First-principles data

[r²SCAN on r²SCAN+rVV10 geometries] Ru(0001) (clean surface), Ru atom (bonded to H and 6 C, and to 3 Ru of the surface) of intact adsorbed RuCp2, coverage = 0.99/nm2 (remark: partly dissociated, with a bond stretched by over 18%): atoms-in-molecules (AIM) charge on Ru in the ground state = 0.33 e, Q_Bader of Ru (final state, incl. core-hole charge) = 0.04 e, screening electrons gained by the adsorbate with the core hole (Bader count, which overstates charge transfer) = 1.11
[DFT (r2SCAN)] single interstitial Ru atom in a-As2Se3, q = +2, ensemble mean over amorphous models, lowest-energy site in each (remark: a learned potential made the glass; the guest binds to a flaw of the glass in some cells): QTAIM charge of Ru = 0.37 e, total spin moment of the cell = 0.0 Bohr magnetons
[r²SCAN on r²SCAN+rVV10 geometries] bare Pt(111), Ru atom (bonded to 4 O) of intact adsorbed RuO4, coverage 0.94 per nm²: atoms-in-molecules (AIM) charge on Ru in the ground state = 1.92 e, Q_Bader of Ru (final state, incl. core-hole charge) = 1.43 e, screening electrons gained by the adsorbate with the core hole (Bader count, which overstates charge transfer) = 1.14
[r²SCAN on r²SCAN+rVV10 geometries] bare, unpassivated (110) InP, Ru atom (bonded to 4 O) of intact adsorbed RuO4, coverage = 0.68/nm2 (remark: partly dissociated, with a bond stretched by over 18%; at best metastable, as a reacted form is lower): atoms-in-molecules (AIM) charge on Ru in the ground state = 1.44 e
[DFT (r2SCAN)] an extra Ru atom in amorphous ZrSiO4, charge +2, mean over cells' lowest sites (remark: a learned potential made the glass): QTAIM charge of Ru = 1.23 e, total spin moment of the cell = 3 Bohr magnetons
[DFT (r2SCAN)] hexagonal TaN (tantalum mononitride) (space group P-62m), Ru dopant on a N site: q_Bader(Ru) = -1.21 e, magnetic moment on the Ru atom = 0 Bohr magnetons, relaxation volume ΔV_rel = 15.1 Å3, nearest Ru–Ta separation = 2.20 Å, nearest Ru–N separation = 2.27 Å